First-principles data

PdCs<sub>4</sub> (Cmcm, No. 63) was studied in r2SCAN+rVV10, where its shear modulus of elasticity equals 2 GPa and its elastic modulus (E) equals 4 GPa.
Cu<sub>4</sub>LiB<sub>10</sub>C<sub>10</sub>N<sub>10</sub>I<sub>5</sub> (P1, No. 1) (gap: HSE06, wavelength: 589, thickness: 500) was studied in r2SCAN+rVV10 with independent particles and HSE06's gap, at long wavelengths, where its zero-frequency IPA refractive index n(0) equals 2.48 and its IPA birefringence Δn(0) in the static limit equals 0.892.